DFT results

With PET-OMat-S (machine-learned potential), we obtain for NiSe (P42/mnm) a ΔHf of -0.23 eV per atom. Measurements on NiSe (phase not stated) find a formation enthalpy of -74.893 kJ/mol.
With LDA, we obtain for hexagonal MgPtSn (P-62m, No. 189) (remark: doubtful: it includes the strain energy of another functional's geometry) a ΔHf of -0.64 eV per atom.
Calculations on tetragonal InAl2NP2 (I-4m2, No. 119) with MACE-MPA-0+D3(BJ) (machine-learned potential) yield a ΔHf of -0.53 eV per atom.
With PBEsol, we obtain for fluorite PaO2 a ΔHf of -3.64 eV per atom.
Calculations on orthorhombic ordered Cu2Zn0.5Hg0.5GeSe3Te (Amm2, No. 38) with PET-OMat-S (machine-learned potential) yield a ΔHf of -0.24 eV per atom.
Calculations on monoclinic BaSe2O5 (C2/c, No. 15) with r2SCAN+rVV10 (remark: doubtful: it includes the strain energy of another functional's geometry) yield a ΔHf of -1.62 eV per atom.
With MS0, we obtain for monoclinic ordered NiTe0.5Se1.5 (C2/m, No. 12) (remark: doubtful: it includes the strain energy of another functional's geometry) a ΔHf of -0.29 eV per atom.
With vdW-DF-cx, we obtain for tetragonal MgLa2Y (I-4m2, No. 119) (remark: doubtful: it includes the strain energy of another functional's geometry) a ΔHf of 0.03 eV per atom.
Calculations on cubic TiMnIrGe (F-43m, No. 216) with PET-OMat-S (machine-learned potential) yield a ΔHf of -0.56 eV per atom.
With LDA, we obtain for Hf5Si4 (P63/mcm) a ΔHf of -0.82 eV per atom.
With PBEsol, we obtain for hexagonal RbAlPH (P63mc, No. 186) a ΔHf of -0.47 eV per atom.
With PBEsol, we obtain for tetragonal Ti2PtGe2 (P4/mbm, No. 127) a ΔHf of -0.72 eV per atom.